| Compound | Space group | Case | Functional | Specific surface energy [J/m^2] |
|---|---|---|---|---|
| MnFeCo | P21/m | (100) surface | r2SCAN | 2.1 |
| cubic CaPtBi | F-43m, cubic | (111) surface plane | r²SCAN+rVV10 | 0.9 |
| TiV5C3 | C2/m | (112) surface | r²SCAN+rVV10 | 3.1 |
| orthorhombic AgCd2AlS4 | Pmn21, orthorhombic | (110) surface plane | r²SCAN+rVV10 | 0.5 |